Q: What does MS1 give for Cd5Hg3S8 (No. 156)?
A: The hole mass (harmonic mean over directions) is 0.282 m_e.

Task: estimate the r2SCAN result for Ta8Pt (No. 139).
Answer: volume 17.6 Å³/atom

Task: estimate the rVV10 result for AgCuAuSn (No. 47).
Answer: calculated band gap 0.00 eV

Task: estimate the LDA result for AuAg2Sn4 (C2/m) (remark: doubtful: it includes the strain energy of another functional's geometry).
Answer: formation energy -0.06 eV/atom

Q: What does PBEsol give for SrLaPSe (No. 160)?
A: The hole mass (harmonic mean over directions) is 0.579 m_e, the shear modulus (Hill average) is 35.68 GPa, the Young's modulus (Hill average) is 88.78 GPa, the elastic constant C11 is 106.3 GPa and the elastic constant C12 is 31.17 GPa.

Task: estimate the HLE16 result for MgCd2Zn3Te6 (No. 156).
Answer: mean electron effective mass 0.17 m_e

Task: estimate the PBEsol result for Cs2Ca2PAs (No. 99) (in the unit cell of Cs2Sr2PAs).
Answer: shear modulus (Hill average) 9.18 GPa, Young's modulus (Hill average) 22.41 GPa, elastic constant C11 36.07 GPa, elastic constant C12 -1.08 GPa and elastic constant C13 7.43 GPa

Q: What does MACE-MPA-0 (machine-learned potential) give for HfNi8 (I4/mmm) (remark: without LO-TO splitting)?
A: The highest zone-center phonon frequency is 241 cm-1.